DFT results

Task: estimate the RPBE//rev-vdW-DF2 result for the conversion of adsorbed C2H5 and adsorbed oxygen into adsorbed CH3CH and adsorbed OH on Ru(0001).
Answer: barrier height from the separately adsorbed reactants 1.38 eV

Q: What does RPBE//rev-vdW-DF2 give for the RhSi(011) surface process NH3* + I* → NH2* + HI* (terminating layer Si, MnP-type crystal, axis order b < a < c)?
A: The barrier height from the separately adsorbed reactants is 1.22 eV.

Task: estimate the r2SCAN+rVV10//rev-vdW-DF2 result for the reaction of adsorbed NH3 with adsorbed O to give adsorbed NH2 and adsorbed OH on Ir(111) pre-covered with 7.8 O atoms per nm² (1.03 nm² of surface per periodic cell) (remark: the same calculation in rev-vdW-DF2 missed its lab check on clean surfaces' barriers).
Answer: barrier height from the separately adsorbed reactants 0.89 eV, Ea,rev (from separately adsorbed products) 0.04 eV and ETS(covered) − ETS(clean), both relative to the gas phase 0.77 eV

Task: estimate the rev-vdW-DF2 result for the conversion of adsorbed CH3CN and adsorbed oxygen into adsorbed CH2CN and adsorbed OH on Mo(110) (remark: this method missed its lab check).
Answer: barrier height from the separately adsorbed reactants 1.86 eV

Q: What does rev-vdW-DF2 give for the reaction of adsorbed TiF4 with adsorbed AlH3 to give adsorbed AlH3F and adsorbed TiF3 on Al-terminated γ-TiAl(110) (remark: this method missed its lab check)?
A: The barrier height from the separately adsorbed reactants is 0.58 eV.

Task: estimate the r2SCAN+rVV10//rev-vdW-DF2 result for the reaction SiCH3* + H* → CH4* + Si* on Si-terminated tetragonal MoSi2(112) (remark: the same calculation in rev-vdW-DF2 missed its lab check; the surface itself rearranges).
Answer: barrier height from the separately adsorbed reactants 2.44 eV

Q: What does rev-vdW-DF2 give for the TaH* + H* → Ta* + H2* step on the Si-terminated (10-12) facet of TaSi2 (remark: this method missed its lab check; the surface itself rearranges)?
A: The barrier height from the separately adsorbed reactants is 1.15 eV.

Q: What does rev-vdW-DF2 give for CoCl2* + SiH3* -> CoCl* + SiH3Cl* on Co/Si-terminated CoSi (100) (remark: this method missed its lab check)?
A: The barrier height from the separately adsorbed reactants is 0.93 eV.

Q: What does r2SCAN+rVV10//rev-vdW-DF2 give for acac* + CH3CH2OH* → Hacac* + CH3CH2O* on Co(0001) (Hacac: acetylacetone (enol), acac: acetylacetonate) (remark: the same calculation in rev-vdW-DF2 missed its lab check)?
A: The barrier height from the separately adsorbed reactants is 0.19 eV.

Q: What does r2SCAN+rVV10//rev-vdW-DF2 give for the Ta(CH3O)* + H* → Ta* + CH3OH* step on the Al-terminated (110) facet of Al3Ta (remark: the same calculation in rev-vdW-DF2 missed its lab check; only an estimate, as no saddle converged)?
A: The barrier height from the separately adsorbed reactants is 2.10 eV.

Task: estimate the rev-vdW-DF2 result for the elementary step NH3* + I* → NH2* + HI* on Al/Ni-terminated NiAl(110) (remark: this method missed its lab check).
Answer: barrier height from the separately adsorbed reactants 1.97 eV

Q: What does RPBE//rev-vdW-DF2 give for adsorbed RuCl4 + adsorbed H → adsorbed RuCl3 + adsorbed HCl on Ru/Si-terminated CsCl-type RuSi(110) (remark: only an estimate, as no saddle converged)?
A: The barrier height from the separately adsorbed reactants is 0.76 eV.